Simulation summary

VFeF₄ (Cmmm) was studied in r2SCAN+U, where its V/N equals 12.3 Å³/atom.
Within r2SCAN+rVV10, Nb₂Zn₂Te₅ (P6₃/mmc) is found to have a V/N of 27.4 Å³/atom.
Within DFT (r2SCAN), Be₄ZnMgN₄ (R3m) is found to have a V/N of 7.9 Å³/atom.
Within LAK, K₂CsP (Fm-3m) is found to have a V/N of 33.1 Å³/atom.
PtCuAgS₂ (P2₁/c) was studied in r2SCAN+rVV10, where its V/N equals 18.1 Å³/atom.
Within DFT (r2SCAN), Hf₂GeN₄ (Fd-3m) is found to have a V/N of 12.2 Å³/atom.
TiGe3N5 (Pnma) was studied in DFT (r2SCAN), where its V/N equals 15.5 Å³/atom.
Within r2SCAN+rVV10, Bi₃Lu₂ (P4/nmm) is found to have a V/N of 30.9 Å³/atom.